Computed values

ZnPd6V in No. 123; DFT (r2SCAN); mean spins by Hirshfeld partitioning (V) 1.30 μB
RuCr2Nb3 in No. 123; DFT (r2SCAN); mean spins by Hirshfeld partitioning (Cr) 0.76 μB
CrWHf in No. 74; DFT (r2SCAN) (remark: The state that began with all its spins parallel has lost its moments, and lies 11 meV per spin above this order in r2SCAN, which is far less than parallel spins do in the model. So its spins don't follow the model, and none of these values can be relied on); mean spins by Hirshfeld partitioning (Cr) 1.12 μB
CrTaZr in No. 74; DFT (r2SCAN); mean spins by Hirshfeld partitioning (Cr) 2.41 μB
PtCoTi2 in No. 123; DFT (r2SCAN); mean spins by Hirshfeld partitioning (Co) 1.24 μB
Co6MgLa12 in No. 204; DFT (r2SCAN); mean spins by Hirshfeld partitioning (Co) 0.81 μB
Y6MoSb2 in P-62m; DFT (r2SCAN); mean spins by Hirshfeld partitioning (Mo) 0.64 μB
In2VTi3 in No. 164; DFT (r2SCAN); mean spins by Hirshfeld partitioning (V) 1.98 μB